{"compound": "aqueous conversion of [Ce(SO4)(H2O)7]²⁺ (tricapped trigonal prismatic, singlet, ligand bound by 2 sulfuryl O) to [Ce(SO4)(H2O)6]²⁺ (dodecahedral, singlet, ligand bound by 2 sulfuryl O)", "system": "balanced by liquid water; ligand, in any protonation state: sulfate", "method": "r²SCAN-D4/SMD//B3LYP-D4 with no outer waters", "remark": "not checked against measurements", "ΔG° at 25 °C [kJ mol⁻¹]": 11.0}
{"compound": "aqueous conversion of [SnI(H2O)5]⁺ (pentagonal pyramidal, singlet) to [SnI(H2O)2]⁺ (trigonal pyramidal, singlet)", "system": "stoichiometry completed with H₂O(l)", "method": "r²SCAN-D4/SMD//B3LYP-D4 with no outer waters", "remark": "not checked against measurements; a structure keeps a stray imaginary mode", "ΔG° at 25 °C [kJ mol⁻¹]": -10.0}
{"compound": "aqueous conversion of [Fe(C2HO4)(H2O)4]⁺ (octahedral, quintet, ligand bound by 2 carboxyl O, protonated at carboxyl O) to [Fe(C2HO4)(H2O)5]⁺ (octahedral, quintet, ligand bound by 1 carboxyl O, protonated at carboxyl O)", "system": "balanced by liquid water; ligand, in any protonation state: oxalate", "method": "ωB97M-V/SMD//B3LYP-D4 with 12 explicit outer waters and a learned potential's vibrations", "remark": "not checked against measurements; unsure by about 10 kJ/mol", "ΔG° at 25 °C [kJ mol⁻¹]": 6.0}
{"compound": "aqueous conversion of [ReO2(C6H6O7)(OH)(H2O)] (distorted octahedral, singlet, ligand bound by 1 alcohol O and 1 carboxyl O, protonated at carboxyl O ×2) to [ReO3(C6H7O7)] (trigonal bipyramidal, singlet, ligand bound by 1 alcohol O and 1 carboxyl O, protonated at carboxyl O ×3)", "system": "balanced by liquid water; ligand, in any protonation state: citrate", "method": "PBE0-D3(BJ)/SMD//B3LYP-D4 with no outer waters", "remark": "not checked against measurements", "ΔG° at 25 °C [kJ mol⁻¹]": -30.3}